PdCoLaP2 in No. 129 by r2SCAN -> shear modulus of elasticity 75.4 GPa, Young's modulus 193 GPa, Poisson coefficient 0.28, mass density 7.48 g/cc, bulk modulus (K) 145 GPa, elastic anisotropy index Aᵁ 0.13
C23H14Br2O in No. 2 by r2SCAN+rVV10 -> electron effective mass m* 7.00 mₑ
Ta2Y4Ge3C3 in No. 15 by r2SCAN -> mean Y Bader volume 15.0 Å^3, mean Ta Bader volume 14.5 Å^3, mean Ge Bader volume 25.9 Å^3, mean C Bader volume 15.8 Å^3
NpTlK2S4 in No. 10 by r2SCAN+rVV10 -> occupation n_5f per Np atom 3.9, occupied Np 5f band centre relative to the VBM -1.04 eV, occupation n_3p per S atom 4.6, occupied S 3p band centre relative to the VBM -2.08 eV